We ran rev-vdW-DF2 on solid C6H18SSi2 (SMILES C[Si](C)(C)S[Si](C)(C)C) (molecular crystal, space group C2/c, Z = 2 in the primitive cell) (remark: this method missed its lab check on differences between like compounds) and found that its zero-point energy contribution to the sublimation enthalpy is -2.9 kJ mol⁻¹.

We ran rev-vdW-DF2 on the sublimation of 1/2 Al<sub>2</sub>Br<sub>6</sub>(s) to AlBr<sub>3</sub>(g) (molecular crystal, space group P21/c, Z = 2 in the primitive cell) (remark: this method missed its lab check on differences between like compounds) and found that its zero-point energy contribution to the sublimation enthalpy is -1.7 kJ mol⁻¹.

We ran rev-vdW-DF2 on solid Cu(C11H19O2)(C8H18Si2) (C11H19O2 has SMILES CC(C)CC(=O)C=C([O-])C(C)(C)C, C8H18Si2 has SMILES C[Si](C)(C)C#C[Si](C)(C)C) (molecular crystal, space group P21/c, Z = 4 in the primitive cell) (remark: this method missed its lab check on differences between like compounds) and found that its zero-point energy contribution to the sublimation enthalpy is -4.2 kJ mol⁻¹.

We ran rev-vdW-DF2 on the sublimation of 1/2 Mo<sub>2</sub>Cl<sub>10</sub>(s) to MoCl<sub>5</sub>(g) (orthorhombic molecular crystal, Pnma (No. 62), Z = 4) (remark: this method missed its lab check on differences between like compounds; the crystal's electronic state is unsure) and found that its zero-point energy contribution to the sublimation enthalpy is -2.5 kJ mol⁻¹.